Computed values

Task: estimate the PBE0-D3(BJ) result for the gas-phase reaction NiBr2 + NH3 → NiBr(NH2) + HBr (remark: not checked against measurements; the saddle lies below the separated products; the barrier from the reactants' complex may be much higher).
Answer: apparent enthalpy barrier of the single step at 298 K, relative to infinitely separated reactants 75.4 kJ/mol and entropy change from separated reactants to the transition state of one step (298 K, 1 bar) -117 J/(mol K)

Task: estimate the r2SCAN-D4//ωB97X-D3(BJ) result for the silyl-transfer reaction SnCl2 + Si2H6 → Sn(SiH3)Cl + SiH3Cl in the gas phase (remark: not checked against measurements).
Answer: ΔH‡(298 K) relative to separated reactants on the singlet surface 105.7 kJ/mol

Q: What does CCSD(T)//ωB97M-V give for the gas-phase reaction MoO2I2 + H2 → MoO2HI + HI (remark: not checked against measurements)?
A: The apparent enthalpy barrier of the single step at 298 K, relative to infinitely separated reactants is 148.6 kJ/mol.

Q: What does PBE0-D3(BJ)//ωB97X-D3(BJ) give for the gas-phase reaction HCl + SiH3OSiOSiH3 → SiHCl(OSiH3)2 (second reactant: a molecular model of a twofold Si, which is a silylene; surface modeled: silica) (remark: not checked against measurements)?
A: The ΔH‡(298 K) relative to separated reactants on the singlet surface is 27.7 kJ/mol.

Task: estimate the ωB97M-V//PBE0-D3(BJ) result for the gas-phase reaction As(OMe)3 → AsH(OMe)2 + HCHO (remark: not checked against measurements).
Answer: single-step barrier height in enthalpy at 298 K 223.1 kJ/mol, Gibbs activation energy of the one-step reaction at 298 K and 1 bar 228 kJ/mol, Gibbs activation energy of the one-step reaction at 500 K and 1 bar 230 kJ/mol and Gibbs activation energy of the one-step reaction at 700 K and 1 bar 231 kJ/mol

Q: What does ωB97M(2)//PBE0-D3(BJ) give for the gas-phase reaction NiCp2 + H2O → NiCp(OH) + CpH (remark: not checked against measurements; the barrier from the reactants' complex may be much higher)?
A: The apparent enthalpy barrier of the single step at 298 K, relative to infinitely separated reactants is 137.1 kJ/mol.

Task: estimate the ωB97M-V//ωB97X-D3(BJ) result for the gas-phase reaction Ru(chd)(CO)2 + SiF(OH)(OSiH3)2 → RuH(OSiF(OSiH3)2)(chd)(CO)2 (second reactant: a molecular model of a silanol beside a fluoride; surface modeled: silica; chd: 1,3-cyclohexadiene) (remark: not checked against measurements; part of the path wasn't followed, so the barrier may be higher).
Answer: ΔH‡(298 K) relative to separated reactants on the singlet surface 55.2 kJ/mol

Q: What does rev-vdW-DF2//PBE0-D3(BJ) give for the gas-phase reaction Al(Me-amd)I2 → Al(CH3)I2 + CH3NCNCH3 (Me-amd: N,N'-dimethylacetamidinate) (remark: the same calculation in ωB97M-V missed its lab check on main-group barriers; the saddle lies below the separated products; a bond opens before this saddle, over an unknown barrier)?
A: The activation enthalpy of an individual reaction step at 298 K is 229.5 kJ/mol.